Calculated properties

Q: What does LDA give for a neutral native molybdenum interstitial in Mo1 O4 W1 (P$\bar{6}$m2) (supercell of 24 atoms)?
A: The maximum spin magnetic moment on a single atom is 0.001 μ_B.

Task: estimate the PBEsol result for Ge1 Si14 Sn1 (Cm).
Answer: GeSi$_{7}$–SnSi$_{7}$ mixing energy (C2/m endmembers as reference) 2.381 meV per atom

Task: estimate the LDA result for a copper-on-nickel substitution in ZrNiSn half-Heusler (dopant: Cu, 25%) (remark: doubtful).
Answer: M$_{tot}$ per cell 0.006 μ_B and maximum spin magnetic moment on a single atom 0.001 μ_B

Q: What does PBE give for the (11$\bar{2}$0) facet of Al3 As1 N2 (P3m1) (8.2 Å thin film) (remark: doubtful: it includes the strain energy of another functional's geometry)?
A: The surface energy per unit area is 0.41 J/m².

Task: estimate the PBE result for the (010) facet of Ge2 Sb2 Te5 (Cm) (6.1 Å thin film).
Answer: surface energy per unit area 0.08 J/m²

Task: estimate the PBE result for a free-standing 2D crystal of Hf1 Se2.
Answer: ionization potential 5.44 eV

Task: estimate the PBEsol result for the (110) surface of 3C-SiC (F-43m) (9.2 Å film, hydrogen-capped).
Answer: ionization potential 5.09 eV

Task: estimate the RPBE result for the (11$\bar{2}$0) facet of ferroelectric LiNbO$_{3}$ (10.3 Å thin film).
Answer: electron affinity χ 3.66 eV
As measured, LiNbO3 (R3c) has an electron affinity of 1.5 eV.

Q: What does PBEsol give for the (110) surface of zinc-blende AlAs (F-43m) (4.0 Å film)?
A: The electron affinity χ is 3.81 eV.
Measurements on AlAs (zincblende, F-43m) find an electron affinity of 3.5 eV (298 K).

Task: estimate the r²SCAN+SOC result for Cl1 P7 Th3 Y1 (Cm) (two solute atoms far from each other) (remark: doubtful: it includes the strain energy of another functional's geometry).
Answer: energy of the pair relative to the two isolated defects 1.370 eV

Task: estimate the HSE06 result for the (001) facet of wolframite InTaO$_{4}$ (P2/c) (10.3 Å thin film).
Answer: calculated smallest valence-to-conduction band gap at the same k-point 4.377 eV

Task: estimate the PBE result for the (10-10) surface of TaTiB2 (R-3m) (5.6 Å film).
Answer: WF 4.04 eV

Q: What does r²SCAN+D3(BJ) give for an antimony-on-tellurium substitution (site 1 of 2) in Ga1 In3 Se2 Te2 (P3m1) (1/8 substitution)?
A: The energy of substitution is 1.48 eV.

Q: What does GFN1-xTB (tight binding) give for a sheet of NbSe2?
A: The near-Fermi-level density of states (DOS, window half-width ≈ 0.4 eV) is 1.102 states/eV per atom.

Q: What does PBEsol give for a sheet of HfSn3S8?
A: The electron affinity χ is 5.86 eV.

Q: What does PBEsol give for CuCrSe2 (R3m)?
A: The near-Fermi-level density of states (DOS, window half-width ≈ 0.4 eV) is 0.238 states/eV per atom, the electron spin polarization in an energy window around E$_{F}$ is 59.80 % and the maximum spin magnetic moment on a single atom is 2.927 μ_B.

Q: What does PBEsol+D3(BJ) give for the (11$\bar{2}$0) facet of Al1 In1 P1 Sb1 (R3m) (10.7 Å thin film)?
A: The ionization potential is 4.94 eV.

Q: What does HSE06@PBE give for the (110) facet of Cd1 Mg2 O4 Zn1 (P4mm) (6.6 Å thin film)?
A: The calculated band gap E$_{g}$ is 2.52 eV.

Task: estimate the PBEsol result for the (110) surface of HfSiO4 (I41/amd) (9.2 Å film).
Answer: electron affinity χ 3.22 eV

Q: What does r²SCAN give for a tin-on-indium substitution in Fe1 In2 Mn1 O6 (P$\bar{6}$m2) (dopant: Sn, 12.5%) (remark: not the ground state)?
A: The near-Fermi-level density of states (DOS, window half-width ≈ 0.4 eV) is 0.131 states/eV per atom, the electron spin polarization in an energy window around E$_{F}$ is -29.46 %, the M$_{tot}$ per cell is 34.67 μ_B and the maximum spin magnetic moment on a single atom is 3.750 μ_B.

Task: estimate the PBEsol result for the (10-10) surface of PdNiSi (P-62m) (10.6 Å film).
Answer: near-Fermi-level density of states (DOS, window half-width ≈ 0.2 eV) 0.331 states/eV per atom

Task: estimate the PET-OMat-S (machine-learned potential) result for Br7 Ca4 I1 (Cm).
Answer: bulk modulus B 24 GPa

Task: estimate the PBEsol result for Pb2 Se1 Sn1 Te2 (Cm).
Answer: volume 30.9 Å^3/atom

Task: estimate the revPBE result for the (11-20) surface of CoPdNi (P3m1) (3.9 Å film) (remark: doubtful: it includes the strain energy of another functional's geometry).
Answer: surface energy per unit area 1.92 J/m²

Q: What does RPBE give for neutral hafnium on the zirconium site in H4 Hf1 Zr1 (C2/m) (supercell of 24 atoms)?
A: The near-Fermi-level density of states (DOS, window half-width ≈ 0.4 eV) is 0.216 states/eV per atom.

Task: estimate the PBEsol result for the (001) facet of rock-salt ScP (15.8 Å thin film).
Answer: surface energy per unit area 0.89 J/m²

Task: estimate the LDA result for C3 Ge5 (P$\bar{4}$3m).
Answer: volume 14.1 Å^3/atom

Task: estimate the PBE+D4 result for Si substituting for N (site 5 of 6) in GaAl5N6 (P3m1) (1 in 24) (remark: doubtful: it includes the strain energy of another functional's geometry).
Answer: energy of substitution 6.65 eV

Q: What does PBEsol give for Ge1 Si3 Ti2 (P2)?
A: The lattice constant a is 4.814 Å, the unit-cell parameter b is 8.271 Å, the lattice parameter c is 4.910 Å and the lattice angle β of the conventional cell is 119.3 deg.

Task: estimate the r²SCAN result for Cd1 S3 Se1 Zn3 (R3m).
Answer: lattice constant a 7.903 Å, lattice parameter c 9.631 Å, calculated density 4.626 g/cc, mean nearest-neighbour distance 2.386 Å and mean Zn–neighbor distance (4 nearest neighbors) 2.379 Å

Task: estimate the HSE06@PBE result for a neutral vacant sulfur site (site 2 of 3) in a sheet of S8 Si1 Sn3 (supercell of 24 atoms).
Answer: calculated E$_{LUMO}$ − E$_{HOMO}$ 1.173 eV

Q: What does HSE06 give for the (11$\bar{2}$0) facet of Al2 N1 P1 (P3m1) (5.2 Å thin film)?
A: The electron affinity χ is 3.56 eV.